First-principles data

We ran r²SCAN on NiAsO4 (I41md) and found that its largest atomic moment is 0.97 μB, its magnetisation is 0.21 T and its lead of parallel spins over the best other order is 47 meV per magnetic atom.
When low-temperature argyrodite GaAg9Se6 is calculated with r²SCAN+rVV10, the magnetic moment is 0.00 μB per atom.
We ran the study of doping limits (r²SCAN, against HSE06's band edges) on wurtzite-derived magnesium germanium nitride and found that its p-type doping limit above the valence-band top is 1.15 eV and its n-type doping limit below the conduction-band bottom is 0.73 eV.
We ran HSE on Sn2Ag3Si3P6 (I-43m) and found that its computed band gap is 0.48 eV.
We ran r²SCAN+DMFT at 600 K, paramagnetic on NbCuO3F (P-1) (double counting: following, kelvin: 600) and found that its paramagnet's largest lasting local moment along one axis by DMFT is 0.86 μB and its largest instantaneous local moment along one axis by DMFT is 0.94 μB.
We ran r²SCAN on Zr12Sn3VO32 (I-42m) and found that its computed band gap is 0.61 eV.
We ran r²SCAN on a dilute Na dopant in Co3FeB4 (Pm) and found that its heat of solution of Na is 2.99 eV, its heat of solution of Na at saturation is 3.13 eV and its change of volume by one atom of Na is 4.6 Å³.
We ran HSE06 (on a learned potential's structures, which DFT didn't relax again where its forces were small, with any size correction from that potential's own relaxations, and in HSE06's lattice) on ferroelectric perovskite cadmium titanium oxide (Pna21) (remark: here with no correction for the supercell's size) and found that its migration barrier for O by vacancies along the easiest path, by HSE06 is 0.35 eV.
When InRbTe2 (I4/mcm) is calculated with a fit to the RPA's screening (on r²SCAN's bands), the inverse range of the screening is 1.14 Å⁻¹.
We ran r²SCAN on a (331) slab of PtFe5 (Cmmm) and found that its surface energy is 2.49 J/m².
When Bi16TiO40S7 (P1) is calculated with HSE, the computed band gap is 3.61 eV.
We ran r²SCAN on WMgCaSrO6 (Pc) and found that its bulk modulus is 145 GPa.